First-principles data

Crystal, Space group, Functional, Volume [Å³ per atom]
Rh3AuGe4, Pm, r2SCAN meta-GGA, 16
Sc2CoAl8, P4/mmm, r2SCAN meta-GGA, 16
Sc4PdPt2Ag, R-3m, r2SCAN meta-GGA, 18
Co3Ir2, R-3m, r2SCAN meta-GGA, 13